Calculated properties

* Bi₂Sr₂Ba₂S (I4/mmm, #139): HSE06 calculated energy band gap 1.08 eV
* Sr2GeO4 (Pna21), Ga on Ge's site: the study of a defect in HSE06 (with r2SCAN's lattice and size correction) donor level below the CBM (HSE06) 4.05 eV, HSE06 acceptor ionisation energy of the defect, measured from the top of the valence band 1.44 eV, ionisation energy of the defect's deepest level with respect to the nearer band edge (HSE06) 1.44 eV